Calculations on the (110) surface of Sn5As4P (I4/mmm) (11.3 Å film) with DFT (LDA) yield a density of states within about 0.2 eV of the Fermi level of 0.415 states/eV per atom.
Calculations on the C₃Si₂W(100) surface (I4̄m2) (9.3 Å film) with DFT (LDA) yield a density of states within about 0.2 eV of the Fermi level of 0.311 states/eV per atom.
With DFT-PBEsol, we obtain for the F₂RuY₂(101) surface (I4/mmm) (13.5 Å film) (remark: doubtful) a density of states within about 0.2 eV of the Fermi level of 0.404 states/eV per atom.
Calculations on ZrRuNiIn (F-43m) with DFT-HSE06 yield a density of states within about 0.2 eV of the Fermi level of 0.608 states/eV per atom and a mean Fermi velocity of 4.473 10⁵ m/s.
With DFT-PBEsol, we obtain for a film with its surfaces parallel to the (110) planes of CuHfSc₂ (about 9 Å thick (on the ordered crystal's own axes), with Au for the outermost Cu) a density of states within about 0.2 eV of the Fermi level of 1.126 states/eV per atom.
With DFT-r2SCAN, we obtain for a film with its surfaces parallel to the (010) planes of Mo₂Nb₃Ru (about 14 Å thick ({110} on the underlying cubic axes)) (remark: doubtful) a density of states within about 0.2 eV of the Fermi level of 0.649 states/eV per atom.
Calculations on the hcp Ru(101̄1) surface (P6₃/mmc) (6.1 Å film) with r2SCAN+D3(BJ)-ATM yield a density of states within about 0.2 eV of the Fermi level of 1.388 states/eV per atom.
Calculations on the CuIrZr(100) surface (Cmcm) (8.4 Å film) with DFT-r2SCAN yield a density of states within about 0.2 eV of the Fermi level of 0.609 states/eV per atom.
With r2SCAN+SOC, we obtain for the InSb₂Zr(010) surface (Amm2) (7.9 Å film) a density of states within about 0.2 eV of the Fermi level of 0.401 states/eV per atom.
Calculations on the (11-20) surface of FeCo6Pd (P3m1) (3.8 Å film) with DFT-HSE06 (remark: doubtful: the run may have ended in a false, metastable or unconverged electronic or spin state) yield a density of states within about 0.2 eV of the Fermi level of 0.138 states/eV per atom and a spin polarisation near the Fermi level of 19.77 %.
With HSEsol, we obtain for the AlSb₂Y₆(101̄0) surface (P6̄2m) (21.2 Å film) a density of states within about 0.2 eV of the Fermi level of 0.828 states/eV per atom.
With DFT-HSE06, we obtain for the CoHf₂Sn(010) surface (P2₁/m) (5.4 Å film) a density of states within about 0.2 eV of the Fermi level of 0.435 states/eV per atom.
Calculations on the Au₃CuMg₄(112̄0) surface (R3̄m) (11.4 Å film) with DFT-r2SCAN yield a density of states within about 0.2 eV of the Fermi level of 0.318 states/eV per atom.
With vdW-DF-cx, we obtain for the (110) surface of Ta5Nb4Pt (P4/mmm) (9.3 Å film) a density of states within about 0.2 eV of the Fermi level of 1.069 states/eV per atom.
Calculations on the Al₂Nb₃(100) surface (P4/mbm) (7.0 Å film) with HSE12s yield a density of states within about 0.2 eV of the Fermi level of 0.688 states/eV per atom.
With DFT-r2SCAN, we obtain for the (100) surface of Zr2Ta2WC5 (C2/m) (18.4 Å film) a density of states within about 0.2 eV of the Fermi level of 0.271 states/eV per atom.